Simulation summary

## PSG with a 1:8 P:Si atomic ratio (modeled as Si<sub>32</sub>P<sub>4</sub>O<sub>74</sub>), reaction P=O + HF → P(F)-OH of one molecule with one P=O bond, averaged over 3 representative bonds
PBE0-D3(BJ) on r²SCAN+rVV10 geometries results
remark: barely checked against measurements; the glass is a bond-switching model; probably about 0.2 eV too low, to judge by coupled cluster on molecules
ΔE‡ (relative to the separated gas molecule and glass): 0.70 eV
activation energy relative to the molecule's lowest-energy state next to the bond: 1.32 eV

## wurtzite ZnO co-doped with Li (8.33% of cation sites) and Al (8.33% of cation sites), fully relaxed Zn<sub>40</sub>Li<sub>4</sub>Al<sub>4</sub>O<sub>48</sub> supercell, one special quasi-random structure
PBEsol results
remark: not checked against measurements
ε<sub>⊥</sub>(0) relative to c at fixed strain: 9.61
clamped static relative permittivity along the c axis: 10.74

## diamond cubic elemental silicon, substitutional O, charge +1, C2v symmetry, local vibrational mode: the highest of 2, an asymmetric Si-O-Si stretch
PBEsol at r²SCAN's lattice results
harmonic mode frequency ω (64-site supercell, Brillouin zone sampled at one point): 746 cm^-1

## R3m-phase InGaZnO<sub>4</sub> doped on the Zn site at Ca/(Ca + Zn) = 11.1 at.% (1.4×10²¹ Ca atoms/cm³), crystalline, Ga and Zn in distinct layers, ordered neutral dopants, lattice constants fixed at pristine r2SCAN values, SOC neglected
r2SCAN results
remark: not checked against measurements
doped-to-undoped conduction band velocity ratio at the filling level for one electron per dopant, corrected for supercell band folding: 0.99
spectral weight of the unfolded conduction band at the level corresponding to one electron per dopant: 97 %
Ca character of the conduction band at the Fermi level corresponding to one electron per dopant: 0.2 %
CB weight on replaced host atom (undoped, at E<sub>F</sub> for n = N<sub>dopant</sub>): 0.8 %

## Co (cobalt metal) [No. 194], non-close-packed step running along [1-100] on the (0001) surface, vicinal (11-24), 2.5 Å terraces, step height 1 ML, no reconstruction, avg. of 2 alternating steps
PBEsol results
step relaxation energy per period (unrelaxed minus relaxed): 58 meV
excess broken bonds over the flat terrace per repeat unit of the step edge (bond length ≤ 2.92 Å): 4
period along the step edge: 4.25 Å
step height: 1.98 Å

## reaction of H<sub>2</sub>O<sub>2</sub> with GeH<sub>2</sub>(OH)(SiH<sub>3</sub>) in water to give H<sub>2</sub>O and GeH<sub>2</sub>(OH)(OSiH<sub>3</sub>), pure water as a continuum only, non-dissociated solutes at 1 mol/L
ωB97M-V/C-PCM//B3LYP-D4 results
remark: checked against only a few measurements
ΔG of reaction (25 °C): -449.1 kJ mol⁻¹

## amorphous In-Ga-Zn-O (In:Ga:Zn = 5:1:3), Ga atom (bonded to 4 O; 3.43 Å from the defect) at interstitial H (charge -1; as H on metal; nearest metals In at 2.0 Å, In at 2.1 Å, In at 2.3 Å, Zn at 2.8 Å and Ga at 3.4 Å)
r2SCAN results
remark: not checked against measurements; a learned potential made the glass; usually not the lowest form at this charge; without the cell's charged background, about 0.2 eV higher per unit of positive charge; with the core hole its sign may differ
Ga 1s binding energy shift without final-state effects, relative to the Ga average in the defect-free film: -0.31 eV
initial-state Ga 1s core-level binding energy shift relative to the same atom in the defect-free structure: 0.13 eV

## gaseous CuCp(C2H4), name: (cyclopentadienyl)(ethylene)copper
binary-encounter-Bethe (BEB) theory on Hartree-Fock orbitals with an ωB97M-V threshold results
remark: not checked against measurements; Hartree-Fock's electronic state may differ from DFT's
total electron-impact ionization cross section Q<sub>ion</sub>(8 eV): 0.211 Å²
total electron-impact ionization cross section Q<sub>ion</sub>(10 eV): 1.11 Å²
total electron-impact ionization cross section Q<sub>ion</sub>(12 eV): 1.94 Å²
total electron-impact ionization cross section Q<sub>ion</sub>(15 eV): 3.35 Å²
total electron-impact ionization cross section Q<sub>ion</sub>(20 eV): 6.28 Å²
total electron-impact ionization cross section Q<sub>ion</sub>(30 eV): 11.2 Å²